(111) face of TiN with a full O adlayer, one-third H-capped, occupying the positions of the missing next N layer, O atom (in O2; bonded to O, and to Ti of the surface; one of 2 alike) of reacted O3 (split into O (on Ti) and O2 (on Ti)), coverage 1.08 per nm² by r2SCAN ΔSCF on r2SCAN+rVV10 geometries (remark: not checked against measurements; an idealized termination; other products may be lower) => ΔBE(O 1s) relative to O-bonded O in O3 gas, after adding the adsorbate-free surface work function Φ -6.79 eV, initial-state contribution to the O 1s core-level shift relative to O bonded to O in gas-phase O3 (work function of the adsorbate-free surface added) -2.99 eV, O 1s final-state shift with respect to O bound to O in gas-phase O3 after addition of the adsorbate-free substrate's work function -3.80 eV